Calculated properties

Formula; Space group; Case; experiment; Method; Remark; Result
ZrNb2CrC4; R3m; -; -; r²SCAN; doubtful; formation energy from the elements -0.58 eV atom⁻¹
YB6; Pm-3m; Ga(B), substitution level 1/24; -; GGA-PBEsol; -; density of states within about 0.4 eV of the Fermi energy 0.128 states/eV per atom
CaAgCuSi2; -; (100)-cut slab, approximately 8 Å thick, with Zn on the outermost Ag sites; -; GGA-PBEsol; -; "average nearest-neighbor distance 2.508 Å; vertical height h between the lowest and highest atoms 6.436 Å; shortest interatomic distance between a substituted site and the remainder of the film 2.389 Å"
Y2IrNi3As4; P-4m2; As(Ni)[0] (4-fold site), supercell size: 30 atoms; -; r²SCAN; -; density of states within about 0.4 eV of the Fermi energy 0.413 states/eV per atom
Sc7As2Te2; Imm2; V(As)[0], 33 atoms per supercell, pure elements as reference; -; r²SCAN; -; defect formation enthalpy ΔH_f 4.32 eV
Nb4CrN5; I4/m; -; -; optPBE-vdW; -; "density of states within about 0.2 eV of the Fermi energy 0.432 states/eV per atom; spin polarization around the Fermi energy 27.25 %; largest on-site spin moment 2.581 Bohr magnetons"
ZrTiSn; P4/nmm; (100) surface, 9.9 Å film; -; HSE; -; density of states within about 0.2 eV of the Fermi energy 0.797 states/eV per atom
Na2CdSTe; P3m1; -; -; GGA-PBEsol; -; "elastic modulus C13 16.24 GPa; elastic modulus C33 33.68 GPa; elastic modulus C44 14.37 GPa; ν_VRH 0.287; speed of sound (longitudinal, polycrystalline) 3.374 km/s; S-wave velocity of the polycrystalline material 1.845 km/s"
CaI2; R-3m; V(Ca)[0], supercell size: 36 atoms; -; PBEsol+D3; doubtful: the moment doesn't fit the electron count, so bands are partly filled on this k-mesh; "total magnetic moment per cell 1.77 Bohr magnetons; largest on-site spin moment 0.260 Bohr magnetons"
K2TlBr3; Immm; -; -; MACE-MPA-0 (machine-learned potential); -; incompressibility 15 GPa
Fr5HF4; I4/m; (001) surface, 12.3 Å thick film; -; HISS; -; EA 0.55 eV
Pt2Co3Ni2Al7; P2/m; -; -; DFT-LDA; doubtful: it includes the strain energy of another functional's geometry; formation energy referenced to the P2/m phases of Pt2Ni5Al7 and Pt2Co5Al7 16.21 meV/atom
IrRh; P4/mmm; V(Rh)[0], Ir-rich case, periodic cell with 32 atoms; -; r²SCAN; -; defect formation enthalpy ΔH_f 1.93 eV
InHBr; C2/m; (010) surface, 13.1 Å film; -; TM; -; EA 3.20 eV
KNaCu2Te2; P-3m1; (11-20) surface, 6.6 Å thick film; -; HISS; -; ionization energy 5.18 eV
Cu2Al2SSe3; C2; Co(Cu), 25% Co substitution; -; DD-RSH-CAM; -; "calculated largest E_g near the Fermi energy 2.148 eV; calculated E_gap (HOMO-LUMO) 2.148 eV; total magnetic moment per cell 2 Bohr magnetons; largest on-site spin moment 1.972 Bohr magnetons"
Pb2FeNbO6; I4/mmm; Tl substituting for Pb, 1 in 6; -; r²SCAN; "not the ground state; doubtful"; total magnetic moment per cell 14 Bohr magnetons
La2PdCu; Amm2; (010) surface, 7.9 Å film; -; GGA-PBEsol; -; WF 3.00 eV
TaNi; P4/mmm; Ta(Ni)[0], Ni-rich case, periodic cell with 32 atoms; -; MACE-MPA-0 (machine-learned potential); -; defect formation enthalpy ΔH_f 1.51 eV
InAlN2; Cm; -; Al0.5In0.5N (alloy, wurtzite, P63mc): optical gap 2.56 eV (film, sputtered on sapphire, degenerate n-type 10^20-10^21 cm-3, Burstein-Moss shifted); evGW0@r²SCAN; -; "calculated largest E_g near the Fermi energy 2.460 eV; calculated E_gap (HOMO-LUMO) 2.460 eV"
InVO4; I41/a; -; -; GGA-PBEsol; -; "G_Hill 38.37 GPa; aggregate Young's modulus Y (VRH) 106.6 GPa; elastic modulus C11 265.3 GPa; elastic modulus C12 150.3 GPa; elastic modulus C13 119.0 GPa; elastic modulus C33 183.5 GPa"
HfGaAl; P4/nmm; (100) surface, 7.7 Å thick film; -; GGA-PBEsol; -; γ_surf 1.79 J m⁻²
Sc3AgIn2; P4/mmm; V(Ag)[0], 24 atoms per supercell, pure elements as reference; -; r²SCAN; -; defect formation enthalpy ΔH_f 1.34 eV
ZrCoPt2; -; (100) film, about 8 Å thick ({110} on the underlying tetragonal axes), with Ir for the outermost Co; -; r²SCAN; -; calculated VBM–CBM gap 0.00 eV
FePtCu2; P4mm; (110) surface, 3.8 Å film; -; HSE; -; "density of states within about 0.2 eV of the Fermi energy 0.252 states/eV per atom; spin polarization around the Fermi energy 0.07 %; largest on-site spin moment 3.558 Bohr magnetons"
CsTlCu2Cl4; I222; (010) surface, 11.9 Å thick film; -; vdW-DF2; -; ionization energy 6.25 eV
AlB7Sb8; Imm2; -; -; HSE; -; volume 20.3 Å³ per atom
HfNbPd; -; (100)-cut slab, thickness t ≈ 8 Å (ordered-cell indices), Ni substitution at the outermost Pd sites; -; HSE; -; WF 3.47 eV
V3Rh7; C2/m; -; -; r²SCAN+rVV10; -; volume 13.4 Å³ per atom
KSnFI2; P21/m; atomically thin sheet, thickness of 2 layers; -; TM; -; EA 2.83 eV
Ag8Sn; I4/mmm; -; -; vdW-DF2; -; formation energy from the elements 0.04 eV atom⁻¹
NbRh3; Pm-3m; Al(Rh), 4.17% Al substitution; -; OFR2; -; density of states within about 0.4 eV of the Fermi energy 0.602 states/eV per atom